SrTiO3 perovskite, stress-free, space group Cc / r2SCAN+rVV10 (remark: not checked against measurements) / shortest pseudocubic lattice constant 3.894 Å / middle pseudocubic lattice constant 3.899 Å / longest pseudocubic lattice constant 3.899 Å / cell volume divided by the number of formula units 59.20 Å^3 / Δr_max from ideal atomic positions 0.13 Å